alpha-SnSe [Pnma], +2.4% shear strain between [100] and [010] | LDA | directionally averaged hole effective mass (harmonic mean) 0.213 m0 | strain energy E$_s$ 0.625 meV/atom | tangential stress 0.321 GPa; vs expt.: unstrained SnSe (orthorhombic, Pnma): hole mass 0.15 m_e (density-of-states)
AgAlSiTe$_4$ [I$\bar{4}$], +1.6% uniaxial strain parallel to [001] | LAK (remark: doubtful: the k-points may have missed a band edge, or a crossing of bands) | directionally averaged hole effective mass (harmonic mean) 0.399 m0
SrTlO$_6$Cl [P312] | r2SCAN (remark: doubtful: two programs disagree under PBEsol) | directionally averaged hole effective mass (harmonic mean) 5.803 m0
SrMgO2 [Cmcm] | LDA+U | directionally averaged hole effective mass (harmonic mean) 1.161 m0
Ga5Al3TeSe7 [P3m1], at 6 GPa | r2SCAN+D3(BJ) | directionally averaged hole effective mass (harmonic mean) 0.278 m0
FrRbK$_2$Cl$_4$ [P2/m] | SCAN+rVV10 (remark: doubtful) | directionally averaged hole effective mass (harmonic mean) 1.663 m0
LiIn$_5$S$_4$Se$_4$ [P$\bar{4}$2m], -1% uniaxial strain parallel to [110] | r2SCAN (remark: doubtful) | directionally averaged hole effective mass (harmonic mean) 0.539 m0
Mg4SSe2Te [I-42m] | r2SCAN-L | directionally averaged hole effective mass (harmonic mean) 0.797 m0
Cs$_2$Rb$_2$HgSb$_2$ [R$\bar{3}$m] | r2SCAN | directionally averaged hole effective mass (harmonic mean) 1.274 m0 | arithmetic mean of the Voigt and Reuss shear moduli 4.10 GPa | polycrystalline Young's modulus (Hill) 10.98 GPa | C$_{11}$ 17.90 GPa | C$_{12}$ 7.06 GPa
CuSbSeTe [R$\bar{3}$m] | r2SCAN+D3(BJ) | directionally averaged hole effective mass (harmonic mean) 0.436 m0
C$_3$H$_6$MoN$_2$O$_6$ [P2$_1$/m] | HSE06 (remark: doubtful) | directionally averaged hole effective mass (harmonic mean) 4.889 m0
InAt [Fm$\bar{3}$m] | r2SCAN | directionally averaged hole effective mass (harmonic mean) 0.209 m0 | arithmetic mean of the Voigt and Reuss shear moduli 6.27 GPa | polycrystalline Young's modulus (Hill) 16.57 GPa | C$_{11}$ 38.62 GPa | C$_{12}$ 3.76 GPa